We ran DFT (PBEsol) on the (11-20) surface of RuNi in P3m1 (3.9 Å film) and found that its mean nearest-neighbour (NN) spacing is 2.373 Å, its film thickness measured between the outermost atomic centers is 2.455 Å and its minimum nearest-neighbour distance is 2.267 Å. We ran r2SCAN+D3(BJ) on a two-dimensional structure of TaMoSe₄ in Pm (3 layers) and found that its vacuum work function is 5.65 eV.